| Formula | Symmetry | System | Theory | Direction-averaged hole mass m_h (harmonic mean) [m₀] | Energy relative to the unstrained structure [meV atom⁻¹] | Mean in-plane stress (negative in compression) [GPa] |
|---|---|---|---|---|---|---|
| magnesia | Fm-3m | +3% biaxial strain in the (001) plane, other dimensions held | DFT-PBE | 0.821 | 17.27 | 8.869 |